compound & symmetry & system & method & remark & result \\
\hline
HfTa$_2$C$_2$ (010) & No. 71 & 6.5 Å thick film & PBEsol & - & specific surface energy 2.46 J/m² \\
Ru$_2$Si (100) & No. 12 & 9.7 Å thick film & HSE06 & - & computed band gap 0.00 eV \\
CsKIn2F6 & R3 & - & r2SCAN & - & formation energy -2.72 eV per atom \\
CaMg5Se6 & C2/m & neutral Se vacancy (site 1 of 2), 36-atom cell, from the pure elements & r2SCAN & - & formation energy 4.62 eV \\
RbLiWO4 & I-4 & - & SG4 & doubtful & harmonic average of the effective mass of holes over crystal directions 4.602 m_0 \\
CaLa$_2$CSn & No. 10 & Si on the Sn site, substituted fraction x = 1/6 & HSE06 & - & near-Fermi-level density of states (DOS, window half-width ≈ 0.4 eV) 0.171 states/eV per atom \\
YZn$_2$Al$_2$ & No. 139 & In on the Al site, 25% In substitution & r2SCAN & - & near-Fermi-level density of states (DOS, window half-width ≈ 0.4 eV) 0.250 states/eV per atom \\
Pb$_2$CdSTe$_2$ (11$\bar{2}$0) & No. 164 & 13.0 Å thick film & HSE06 & doubtful: the cells may differ in a second way, such as a distortion that only some of them made, so their differences needn't come from the stated change & computed band gap 1.43 eV \\
CdHg$_2$SSe$_2$ (100) & No. 36 & 6.4 Å thick film & PET-OMAD-S (machine-learned potential) & - & specific surface energy 0.19 J/m² \\
NiCu$_2$Al (11$\bar{2}$0) & No. 160 & 3.9 Å thick film & HISS & - & vacuum work function 4.36 eV \\
BaLaMn$_2$S$_5$ & No. 123 & neutral S-on-Mn antisite, 36 atoms per supercell & r2SCAN & not the ground state & average outward displacement of the defect's nearest neighbors 0.115 Å; maximum displacement of a host atom from its unrelaxed position 0.234 Å \\
W3MoS3Se5 & Pm & Sb substituting for Mo, 1 in 4 & r2SCAN+rVV10 & - & lattice constant a 5.703 Å; cell length b 3.292 Å; c-axis lattice parameter 12.90 Å; average of the 6 shortest interatomic distances from the doping site 2.624 Å; relative change in volume per atom 1.959 % \\